[RPBE on r²SCAN geometries] rhodium aluminide (Pm-3m, #221), solute Sc atoms, element-rich limits at μi = μi(pure element) or where a vacancy formation energy reaches zero, other compounds neglected (remark: the same calculation in r2SCAN missed its lab check): equilibrium activation energy of diffusion by Al vacancies, from its most stable site (Rh-rich) = 2.00 eV, equilibrium activation energy of diffusion by Al vacancies, from its most stable site (Al-rich) = 3.59 eV
[ωB97M-V/SMD//B3LYP-D4] aqueous-phase Si–Cl bond breaking induced by the HF2⁻ ion in Si(SiH3)3–Cl (model cluster for halogen-etched silicon), no extra explicit waters, [etchant] = 1 mol/L, by an associative mechanism (remark: this method missed its lab check; no saddle was found, so a constrained structure stands in for it; with so few waters the separated reactants lie too high, so the etchant seems too reactive): Gibbs energy of the second transition state relative to the separated reactants (Si-Cl breaks, 25 °C) = -22.1 kJ/mol
[HSE06 on r²SCAN geometries] amorphous indium gallium zinc oxide with an atomic ratio of In:Ga:Zn = 4:1:1, O atom (bonded to 3 In and 1 Zn; to 3 In without the defect; 3.19 Å from the defect) at an O vacancy (charge +2; the missing O was bonded to 3 In; nearest metals In at 2.3 Å, In at 2.5 Å, In at 2.8 Å, In at 3.0 Å and In at 3.1 Å) (remark: such values missed their lab check; a learned potential made the glass): quadrupole coupling C_Q of ¹⁷O = 3.17 MHz
[r²SCAN with a full core hole] indium zinc oxide (amorphous, 1 In per 2 Zn), O atom (neighbours Zn at 1.94 Å (which has 5 O), In at 2.10 Å (6 O), In at 2.14 Å (6 O), In at 2.28 Å (5 O)), quenched structure 5, no defects, broadening of 1 eV, energy axis shifted so the ZnO peak matches experiment (remark: not checked against measurements; a learned potential made the glass): peak cross-section of the O K-edge absorption (1st of 3 peaks) = 0.86 Mb, peak cross-section of the O K-edge absorption (2nd of 3 peaks) = 0.74 Mb, peak cross-section of the O K-edge absorption (3rd of 3 peaks) = 0.73 Mb
[DD-RSH-CAM] GaAlSb2 (P-4m2), C on Al's site, an ordered alloy: distance from the C atom to its nearest neighbour, Sb (charge -1) = 2.34 Å, displacement of the C atom from the lattice site (charge -1) = 0.02 Å
[non-spin-polarized r²SCAN+rVV10//rev-vdW-DF2 in VASP] the reaction CH2NH2* → CH2NH* + H* on Ni2Al3(10-11) (remark: the same calculation in rev-vdW-DF2 missed its lab check; these minima needn't be the lowest): forward barrier from the local minimum just before the transition state = 1.192 eV, reverse barrier from the local minimum just after the transition state = 0.818 eV
[rev-vdW-DF2] the reaction cyclo[CH(SiCl3)CHCHCHCH]* → cyclo[CH(SiCl2)CHCHCHCH]* + Cl* on Si-terminated Mo5Si3(110) (remark: not checked against measurements): reaction energy (each species adsorbed separately) = -1.26 eV
[PBEsol on rescaled r²SCAN geometries] iridium (Fm-3m, #225), off-center O_Ir paired with off-center S_Ir, 108-site cell, pair separation 5.41 Å (lattice sites 4.72 Å apart), no host neighbours in common, CN(O–Ir) = 3, CN(S–Ir) = 4 (remark: the same calculation in r2SCAN missed its lab check on indium's pairs in Cu and Ag; may include binding to the vacancies beside the guests): binding energy (positive if they attract) = 0.015 eV
[PBEsol ΔSCF on r²SCAN+rVV10 geometries] OH-terminated α-Al2O3(1-102) with terminal and bridging OH densities of 4.1 and 4.1 nm⁻², respectively, C atom (in C5H7O2; bonded to H and 2 C) of reacted acetylacetone (enol) (split into C5H7O2 (on Al) and H (on O)), θ = 0.82 nm⁻² (remark: not checked against measurements; other products may be lower): core-level C 1s binding-energy shift (relative to C bonded to H and 2 C in gaseous Hacac) = -0.66 eV
[r2SCAN] silicon carbide (F-43m, #216), (110)[001] shear loading, all other σij = 0: distance between the Si-C neighbours that the load stretches most (at 17.5% shear strain) = 2.036 Å, distance between the Si-C neighbours that the load stretches most (at 21% shear strain) = 2.090 Å, distance between the Si-C neighbours that the load stretches most (at 24.5% shear strain) = 2.160 Å, distance between the Si-C neighbours that the load stretches most (at 25.7% shear strain) = 2.204 Å, distance between the Si-C neighbours that the load stretches most (at 26.2% shear strain) = 2.222 Å, distance between the Si-C neighbours that the load stretches most (at 27.1% shear strain) = 2.257 Å
[r²SCAN+rVV10] clean Mo(110), band of the twist of NH2 bonded to two Mo (one mode per cell) at the reacting site before the step NH2* → NH* + H* (earlier: NH2 is adsorbed alone), 1.1 nm² surface cell (remark: not checked against measurements): infrared intensity (per cell, field normal to the surface) = 0.0 km/mol
[HSE06] 2H-WSe2 (P63/mmc), Hf on W's site, with the pure elements as reservoirs (remark: a hybrid suits this metal reservoir poorly; not checked against measurements): most stable charge with Fermi level in mid gap = -2 e, formation energy with Fermi level at valence band top (charge -2) = 0.06 eV
[r2SCAN] Mg replacing Ga near the interface of an amorphous Al2O3 layer on amorphous InGaZnO4, 0.2 Å into the amorphous InGaZnO4 from interface 2, at a site bonded to 5 O, Fermi level at the VBM of amorphous InGaZnO4, against hcp Mg and α-Ga (remark: one site in one model; not checked against measurements): formation energy (charge +1) = -1.46 eV, formation energy (charge 0) = -0.74 eV, formation energy (charge -1) = 0.07 eV
[r²SCAN+rVV10] octafluorocyclobutane adsorbed on bare hexagonal La2O3(0001), coverage 0.83 per nm², intact: net Bader charge on the adsorbate = -0.06 e, vacuum level shift on adsorption = -0.15 eV
[PBEsol ΔSCF on r²SCAN geometries] diamond (carbon), As–Be complex (As_C–Be_C), charge +1, atom: Be with 6 C at 1.64 to 1.95 Å and 1 As at 1.97 Å, part of the defect (remark: such values missed their lab check, which had only other elements; one k-point can split like atoms by about 0.3 eV): core-level Be 1s binding-energy shift (relative to Be on C's site at charge -2) = 7.63 eV
[finite-field PBEsol] otherwise H-covered Si(110), those unreacted Si-H bonds that were held in place (8 per cell) around the step Si2H6(g) → SiH3* + SiH3* (at two bonded surface atoms (bare Ge and bare Ge)), 1.3 nm² cell (remark: not checked against measurements; each bond is taken as a local mode): summed infrared intensity of their stretches (before the step, field normal to the surface) = 57 km/mol
[transition-state theory on rev-vdW-DF2//r²SCAN+rVV10] Ru(10-10) with its terrace covered by 1.1 Cl per nm², etch step *RuOCl2 + *Cl → RuOCl3(g) (the Ru is an adatom, and takes Cl from the terrace), 0.92 nm² supercell (remark: not checked against measurements; its electronic state is in doubt; r2SCAN+rVV10's magnetism here may be an artefact; the products lie above the transition state): log10 of the rate constant of crossing the barrier in s⁻¹ (25 °C) = 3.7, log10 of the rate constant of crossing the barrier in s⁻¹ (250 °C) = 7.6, log10 of the rate constant of crossing the barrier in s⁻¹ (600 °C) = 9.7
[HSE06] B1 magnesium oxide, Cr-on-Mg substitution (Cr_Mg), M_tot = 3 μ_B at q = +1, M_tot = 4 μ_B at q = 0 (remark: such barriers missed their lab check, and real ones can be far lower): Marcus capture barrier (electron capture at charge +1) = 0.02 eV, classical capture barrier from the configuration-coordinate curves (hole capture at charge 0) = 1.57 eV, Marcus capture barrier (hole capture at charge 0) = 1.15 eV
[r²SCAN+rVV10] antipolar orthorhombic (Pbca) HfO2 with Ba on 6.25% of the cation sites and compensating vacancies on 3.12% of the O sites, clamped to the polar phase's (001) plane at -2% biaxial strain, in its own lowest orientation, one quasi-random Hf30Ba2O62 cell: effective coordination number of Ba = 7.0, mean bond length of Ba = 2.630 Å, effective coordination number of Hf = 6.5, mean bond length of Hf = 2.126 Å, effective coordination number of O = 3.2, mean bond length of O = 2.126 Å
[LDA on r²SCAN+rVV10 geometries] parallel-plate capacitor of wurtzite-type Al0.67Sc0.33N(0001) with both Mo(110) plates grounded, 8 cation planes thick, ordered alloy with zigzag chains of the rarer cation, bcc Mo strained to fit the film, abrupt single-domain model, with Pt in place of the metal of the electrode's first plane at its top interface, at the top electrode (remark: the same calculation in r2SCAN+rVV10 missed its lab check; an electrode reconstructed; includes any change in the interface's bonding): change in the electron barrier on polarization switching (pointing away from the electrode minus toward it) = 0.22 eV
[HSE06-D3(BJ)//r²SCAN+rVV10] H-terminated AlN(0001), reaction H2O(g) + H* → OH* + H2(g) (exchange with a surface group; the molecule's H atom bonds to the surface group's H atom, and the rest of the molecule stays on the surface) at a surface Al atom, 0.75 ML H coverage, 1.00 nm² surface cell (remark: not checked against measurements; a higher saddle may lie on the way; the saddle covers only a later part of the step; the saddle covers only part of the step; the saddle may be that of another motion): reverse barrier (from the adsorbed products) = 0.09 eV
[HSE06] monoclinic zirconia (P2_1/c, #14), Ga–N complex (Ga_Zr–N_O), charge -1, spin 1/2, on the O site with 3 Zr at a mean 2.09 Å, about C1 symmetry, nucleus: N with 1 Ga at 1.98 Å and 2 Zr at 2.20 to 2.21 Å, part of the defect and with the most spin (remark: this charge is never the stable one): principal ¹⁴N hyperfine value (smallest in size) = -15.8 MHz, principal ¹⁴N hyperfine value (middle in size) = -16.1 MHz, principal ¹⁴N hyperfine value (largest in size) = 98.1 MHz, core-polarization part of the isotropic ¹⁴N hyperfine coupling = -38.9 MHz
[r2SCAN] Ru-for-Co substitution at the fluorite CoSi2 Σ3 (112)[1-10] STGB, solute on the Co site 2.0 Å away from the interface plane, boundary area of 1.04 nm² per solute atom (remark: not checked against measurements): segregation energy from a substitutional site in bulk CoSi2 (negative if bound) = -0.41 eV
[r²SCAN+rVV10] α-cristobalite SiO2(101) with 4.9 single silanols per nm², reaction O-Si(SiCl3)Cl2* + glycol → O-Si(SiCl3)Cl(OCH2CH2OH)* + HCl (co-reactant's ligand exchange; following O-H* + Si2Cl6 → O-Si(SiCl3)Cl2* + HCl; the grafted Si is bonded to one O of the surface; SiCl3 = trichlorosilyl), 1.63 nm² cell: zero-point correction to the activation barrier (from the adsorbed state) = -0.12 eV, zero-point correction to the transition-state energy (relative to the separated reactants) = -0.01 eV, zero-point correction to the adsorption energy before reaction = 0.11 eV, zero-point correction to the reaction energy (from the separated reactants to the separated products) = -0.07 eV